Calculated properties

Calculations on Nb3Co4B7 (Cmcm) with r²SCAN yield an elastic modulus c11 of 468 GPa, an elastic modulus c12 of 201 GPa, an elastic modulus c13 of 213 GPa, an elastic modulus c22 of 576 GPa, an elastic modulus c23 of 124 GPa and an elastic modulus c33 of 551 GPa.

Calculations on tetragonal ScPt9Sn2 intermetallic (#123) with r²SCAN yield a mean Bader effective charge Q_B of Sc of 1.73 e, a mean Bader effective charge Q_B of Pt of -0.47 e and a mean Bader effective charge Q_B of Sn of 1.23 e.

Calculations on monoclinic magnesium tin bromide (MgSn5Br12) (#12) with r2SCAN+rVV10 yield an average Bader volume per Mg atom of 6.1 Å^3, an average Bader volume per Sn atom of 23.5 Å^3 and an average Bader volume per Br atom of 38.1 Å^3.

With r²SCAN, we obtain for tetragonal Ta4WMo5 intermetallic (#123) a shear modulus of elasticity of 97.5 GPa, a Young's modulus E of 259 GPa, a Poisson's ratio ν of 0.33, a calculated density of 14 g cm⁻³, a B of 252 GPa and a universal anisotropy of 0.36.

Calculations on orthorhombic strontium zinc zirconium selenide (Sr2ZnZrSe5) (#36) with r2SCAN+rVV10 yield a mean Bader effective charge Q_B of Sr of 1.52 e, a mean Bader effective charge Q_B of Zn of 0.77 e, a mean Bader effective charge Q_B of Zr of 2.07 e and a mean Bader effective charge Q_B of Se of -1.18 e.

With r2SCAN with spin–orbit coupling, we obtain for K5NbO5 (C2/c) a valence-band spin splitting of 0.00 meV, an α (VB spin splitting) of 0.00 eV Å, a conduction-band spin splitting of 0.00 meV and a spin-splitting parameter α of the conduction band of 0.00 eV Å.

Calculations on trigonal Ra2OBrF (#156) with r2SCAN+rVV10 yield a basal-plane hole effective mass of 6.7 m_0 and a c-axis hole effective mass of 11 m_0.

With r2SCAN+rVV10, we obtain for monoclinic C12H10Cl2HgN4O2 (#13) a band gap pressure coefficient of -92.4 meV/GPa, a calculated bandgap volume deformation potential α_V of 1.51 eV, a calculated volume deformation potential of the minimum direct band gap of 1.51 eV and a B of 16.4 GPa.

With r²SCAN, we obtain for monoclinic Li3Pr2(BO3)3 (#14) an average electron effective mass of 3.80 m_0.

Calculations on monoclinic TlPHSe3 (#12) with r2SCAN+rVV10 yield a H NQCC (absolute value) of 0.026 MHz and a highest zero-field quadrupole resonance frequency of the H nuclei of 0.021 MHz.

With r²SCAN, we obtain for cubic ErTl intermetallic (#221) an electronic DOS at the Fermi energy of 0.73 per eV per atom.

Calculations on trigonal Ba3P2S8 (#164) with r2SCAN+rVV10 yield a Pugh's ratio B/G of 1.81, a longitudinal wave speed c_L of 4.33 km s⁻¹, a sound velocity v_T (shear mode) of 2.44 km s⁻¹, an average elastic wave velocity v_m of 2.72 km s⁻¹, a Debye temperature (Θ_D) of 276 K and a κ_L,min of 0.59 W/m-K.

Calculations on triclinic Dy2B4O9 (#2) with HSE (remark: 4f levels left out) yield a calculated minimum direct band gap of 7.60 eV.

Calculations on BaPtF6 (R-3) with r2SCAN shifted to the HSE06 gap yield a n_o(589 nm) of 1.67 and a RI at 589 nm (along c) of 1.73.

With r2SCAN+U, we obtain for triclinic MgMnV(PO4)2F2 (#1) a 3d-projected electron count per Mn site in the occupied bands of 4.8, a normalized first moment of the occupied Mn 3d projected density of states about the VBM of -4.35 eV, a 3d-projected electron count per V site in the occupied bands of 3.0, a normalized first moment of the occupied V 3d projected density of states about the VBM of -2.46 eV, a 3p-projected electron count per P site in the occupied bands of 1.0 and a normalized first moment of the occupied P 3p projected density of states about the VBM of -6.76 eV.

Calculations on tetragonal Cu4Au4Sn intermetallic (#87) with r²SCAN yield an absorptive part ε_2 of the interband dielectric function averaged from 800 to 2500 nm of 46.

Calculations on orthorhombic ScZr2NiCu2Ga3 (#38) with r²SCAN yield an elastic modulus c44 of 69.4 GPa, an elastic modulus c55 of 92.9 GPa and an elastic modulus c66 of 95.6 GPa.

Calculations on tetragonal Zr3Ag4 intermetallic (#139) with r²SCAN yield a number of interstitial electrons per formula unit of 0.22.

Calculations on rhombohedral K2Mg(CO3)2 (#166) with r²SCAN yield an elastic modulus c11 of 179 GPa, an elastic modulus c12 of 55.3 GPa, an elastic modulus c13 of 31.8 GPa, an elastic modulus c33 of 64.1 GPa, an elastic modulus c44 of 9.7 GPa and an elastic modulus c14 of 0.8 GPa.

Calculations on tetragonal ScMg2Au3 intermetallic (#123) with r²SCAN yield a 3d-projected electron count per Sc site in the occupied bands of 1.9, a DOS-weighted average of E − E_F over occupied Sc 3d states of -2.55 eV, a 5d-projected electron count per Au site in the occupied bands of 9.7 and a DOS-weighted average of E − E_F over occupied Au 5d states of -5.11 eV.

Calculations on hexagonal tungsten nickel phosphide (WNiP2) (#194) with r²SCAN yield a zz component of the P electric-field-gradient tensor in its principal axis system of 1.40 ×10²¹ V/m² and an electric field gradient asymmetry η at the phosphorus nucleus of 0.00.

Calculations on CrTeS (P3m1) with r2SCAN+rVV10 yield a mean atomic volume of 22.0 Å³ per atom.

With r²SCAN, we obtain for rhombohedral Sr2CaAl9 intermetallic (#166) a free-carrier plasma energy without interband screening of 4.10 eV, a minimum unscreened plasma energy over polarizations of 3.86 eV, a ħω of the lowest plasmon of 13.08 eV, a −ε′/ε″ (633 nm) of 0.41, a solar-weighted absorptance of an optically thick sample of 31 % and a daylight transmission at 10 nm thickness of 17 %.

Calculations on tetragonal Hf2IrIn intermetallic (#123) with r²SCAN yield a 5p-projected electron count per In site in the occupied bands of 2.4 and a DOS-weighted average of E − E_F over occupied In 5p states of -3.03 eV.